DFT results

1. ordered CdSe₀.₈Te₀.₂ (Imm2, orthorhombic): PBEsol formation energy from the elements -0.52 eV atom⁻¹
2. ordered W₀.₇₅Mo₀.₂₅SSe (P3m1, trigonal): PET-OMAD-S (machine-learned potential) (remark: doubtful: it includes the strain energy of another functional's geometry) formation energy from the elements -0.76 eV atom⁻¹
3. ordered HfS₁.₅Se₀.₅ (P3̄m1, trigonal): MACE-MPA-0+D3(BJ) (machine-learned potential) formation energy from the elements -1.62 eV atom⁻¹
4. Li4NCl (R-3m): PET-OMat-S (machine-learned potential) formation energy from the elements -0.95 eV atom⁻¹
5. CaB2SnO6 (R-3): PBE formation energy from the elements -2.43 eV atom⁻¹
6. Au₂Sn (P6₃/mmc, hexagonal): r2SCAN (remark: doubtful: it includes the strain energy of another functional's geometry) formation energy from the elements 0.04 eV atom⁻¹
7. TiMnB3C (Pbam): PBE formation energy from the elements -0.41 eV atom⁻¹
8. ordered Cd₀.₅Hg₀.₅Se₀.₅Te₀.₅ (P3m1, trigonal): PET-OMat-S (machine-learned potential) formation energy from the elements -0.33 eV atom⁻¹
9. SnPbSSe (Pmc21): MACE-MPA-0 (machine-learned potential) (remark: doubtful: it includes the strain energy of another functional's geometry) formation energy from the elements -0.49 eV atom⁻¹
10. Ag₆InBi (Pmm2, orthorhombic): PBEsol (remark: doubtful: it includes the strain energy of another functional's geometry) formation energy from the elements 0.01 eV atom⁻¹
11. Co2NiSi6 (P-3m1): WC (remark: doubtful: it includes the strain energy of another functional's geometry) formation energy from the elements -0.53 eV atom⁻¹
12. TiVN₂ (R3̄m, rhombohedral): PBEsol formation energy from the elements -1.58 eV atom⁻¹